intermetallic Mg14AgIn (space group P4/mmm) by r2SCAN -> magnetic moment 0.00 μB per atom
Ag2CdGeS4 (space group I-4) by r2SCAN+rVV10 -> shear modulus 12 GPa, Young's modulus 35 GPa